First-principles data

crystal	symmetry	case	method	strongest infrared line between 50 and 180 cm⁻¹ in HSE06 [cm⁻¹]	strength of the strongest infrared line between 50 and 180 cm⁻¹ in HSE06 [km/mol per formula unit]	strength per volume of all the infrared lines between 50 and 180 cm⁻¹ in HSE06 [km/mol per Å³]	share of the strongest infrared line between 50 and 180 cm⁻¹ in the strength of all, in HSE06 [%]	highest vibration at Γ, without the longitudinal shift, in HSE06 [cm⁻¹]
Ca2H6NiO6	P21/c, no. 14	window: 50 180	HSE06	150	431	6.45	6	3817